r²SCAN run on Ta2Nb4Ga3C3 (space group C2/c) finished: density of states at the Fermi level with spin-orbit coupling = 0.42 per eV per atom